First-principles data

At the LDA level, monoclinic Ag2AuSb4 in #12 shows an E_f of 0.14 eV/atom.

At the EV93 level, orthorhombic C4H10N2O4 in #19 (ε_biax = -1.5% in the (001) plane, all other strains zero) shows an orientationally averaged effective hole mass (harmonic average) of 4.904 m_0.

At the PBEsol level, trigonal Ti3V3C4 in #156 shows a mean atomic volume of 11.1 Å³/atom.

According to r²SCAN+rVV10, trigonal ordered WPbS2.5Se1.5 in #156 (under 1 GPa) has a lattice parameter a of 3.555 angstrom, a unit-cell parameter c of 23.82 angstrom, a mass density of 7.513 g/cm^3, an average nearest-neighbour interatomic distance of 2.583 angstrom, a distance from tungsten to the closest atom in its first coordination shell of 2.471 angstrom and a longest W–X distance (X = first-shell neighbor) of 2.576 angstrom.

At the r2SCAN level, Ir5CuAl4 in P4/mmm shows a lattice parameter a of 2.987 angstrom, a unit-cell parameter c of 14.94 angstrom, a mass density of 14.12 g/cm^3, an average nearest-neighbour interatomic distance of 2.557 angstrom, a distance from copper to the closest atom in its first coordination shell of 2.602 angstrom and a longest Cu–X distance (X = first-shell neighbor) of 2.987 angstrom.

At the PET-OMAD-S (machine-learned potential) level, orthorhombic LuPdAl in #62 (-1.5% uniaxial deformation along [001]) shows a mean atomic volume of 18.5 Å³/atom.

At the r2SCAN level, trigonal Rh5Co in #164 (+1% (0001) biaxial strain) shows an electronic density of states near the Fermi level (within about 0.2 eV) of 1.203 states/eV per atom, a spin polarisation in the vicinity of the Fermi level of -14.01 % and a largest atomic spin magnetic moment of 2.189 μ_B.

According to optB88-vdW, CsNa2PO4 in I-42m (on the lattice of CsNa2VO4) (remark: doubtful) has an orientationally averaged effective hole mass (harmonic average) of 2.362 m_0.

According to evGW0@r²SCAN, orthorhombic Ag2InF5 in #63 (ε_biax = +1% in the (010) plane, all other strains zero) has a computed E_gap of 4.34 eV.

At the HSE06 level, Nb3Ru4In in R-3m (+0.75% biaxial strain in the (0001) plane) shows an electronic density of states near the Fermi level (within about 0.2 eV) of 0.691 states/eV per atom, an energy difference ΔE with respect to the unstrained lattice of 2.353 meV atom⁻¹ and an average in-plane stress (σ_xx + σ_yy)/2 (tensile > 0) of 3.021 GPa.

At the MACE-MPA-0 (machine-learned potential) level, tetragonal CaPdRuGe2 in #119 shows a C44 of 38.36 GPa, an isotropic Poisson ratio (VRH) of 0.321, a longitudinal acoustic velocity (polycrystalline average) of 4.522 km/s, a v_t (polycrystal) of 2.322 km/s and a Debye temperature from elastic constants of 291.8 K.

According to r²SCANh, triclinic PSeSN3Cl2 in #2 (with the lattice vectors of VSeSN3Cl2) has a computed E_gap of 0.99 eV.